Formula; Case; Theory; Remark; Result
amorphous HfO2 with 6.7 OH per nm²; "reaction [CH3S]* + HfCl4 → Cl* + [CH3S]HfCl3 at a full inhibitor layer of methanethiol (bound by MeSH + OH* → CH3S* + H2O; 3.3 per nm²), less one molecule per cell,, 1.19 nm² cell, gas at 10 Pa"; transition-state theory on r²SCAN+rVV10; "not checked against measurements; in the adsorbed product the ligand only bridges to the surface; one patch of a glass that a learned potential made; with estimated vibrations"; "Arrhenius activation energy of desorption of the gaseous product (250 °C) 1.58 eV; log10 of the prefactor of desorption of the gaseous product in s⁻¹ (250 °C) 19.2; log10 of the rate constant of desorption of the gaseous product in s⁻¹ (250 °C) 3.9"
OH-terminated amorphous SiO2 (4.1 OH nm⁻²); "reaction C5H10F3OSi* + H* → C5H11F3OSi at a full inhibitor layer of (dimethylamino)dimethyl(3,3,3-trifluoropropyl)silane (bound by SiMe2(C2H4CF3)(NMe2) + H* → SiC5H10F3* + C2H7N; 2.1 per nm²), lateral cell area: 1.45 nm²"; transition-state theory on ωB97M-V//r²SCAN+rVV10; "r2SCAN+rVV10 missed its lab check on layers' densities and losses; one patch of a glass that a learned potential made; the reference surface relaxed to a lower form; the slab has a lower form"; "Arrhenius activation energy of desorption of the gaseous product (250 °C) 0.83 eV; log10 of the rate constant of desorption of the gaseous product in s⁻¹ (250 °C) 9.8"
Si(100)-2×1 fully covered by H–Si–Si–OH dimers with the same orientation along the row; reaction O-H* + Hf(NEtMe)4 → O-Hf(NEtMe)3* + HNEtMe (Hf(NEtMe)4 = tetrakis(ethylmethylamido)hafnium), 1.18 nm² surface unit cell, gas-phase pressure of 10 Pa; transition-state theory on ωB97M-V//r²SCAN+rVV10; "not checked against measurements; an upper limit"; "Arrhenius activation energy of desorption of the gaseous product (250 °C) 0.90 eV; log10 of the rate constant of desorption of the gaseous product in s⁻¹ (250 °C) 10.7"
native cobalt oxide, modelled as wurtzite CoO(0001) with 5.7 bridging OH/nm²; "reaction C2H5O* → C2H4O + H* at a full inhibitor layer of ethanol (bound by EtOH + OH* → C2H5O* + H2O; 5.7 per nm²), lateral cell area: 1.40 nm²"; transition-state theory on rev-vdW-DF2//r²SCAN+rVV10; "r2SCAN+rVV10 missed its lab check on layers' densities and losses; this method nearly closes the oxide's gap; with estimated vibrations"; "Arrhenius activation energy of desorption of the gaseous product (250 °C) 0.55 eV; log10 of the rate constant of desorption of the gaseous product in s⁻¹ (250 °C) 11.7"